Calculated properties

Formula	Symmetry	Theory	Result
HoMnSi	Pnma, orthorhombic	r²SCAN	single-crystal elastic constant C44 81.8 GPa; single-crystal elastic constant C55 43.1 GPa; single-crystal elastic constant C66 85.2 GPa
Nb2MnRh9	P4/mmm	r²SCAN	single-crystal elastic constant C11 386 GPa; single-crystal elastic constant C12 181 GPa; single-crystal elastic constant C13 182 GPa; single-crystal elastic constant C33 384 GPa; single-crystal elastic constant C44 174 GPa; single-crystal elastic constant C66 183 GPa
LaTa2O5N	P2_1, monoclinic	r²SCAN	single-crystal elastic constant C46 -0.8 GPa
Y4Ir7Sn6	Im-3m, cubic	r²SCAN	single-crystal elastic constant C11 269 GPa; single-crystal elastic constant C12 91.6 GPa; single-crystal elastic constant C44 89.5 GPa
Cu2WO4	P-1, triclinic	r²SCAN	single-crystal elastic constant C24 -14.4 GPa; single-crystal elastic constant C25 -15.0 GPa; single-crystal elastic constant C26 -13.0 GPa; single-crystal elastic constant C34 -12.4 GPa; single-crystal elastic constant C35 1.3 GPa; single-crystal elastic constant C36 -5.2 GPa
NiIrS4	P21/c	r²SCAN	single-crystal elastic constant C46 -0.2 GPa
C22H28F2O9	C2, monoclinic	r²SCAN+rVV10	single-crystal elastic constant C11 22.0 GPa; single-crystal elastic constant C12 10.2 GPa; single-crystal elastic constant C13 14.0 GPa; single-crystal elastic constant C22 16.0 GPa; single-crystal elastic constant C23 12.1 GPa; single-crystal elastic constant C33 28.5 GPa
Zr3PSe3	P2_1/m, monoclinic	r²SCAN	single-crystal elastic constant C46 4.5 GPa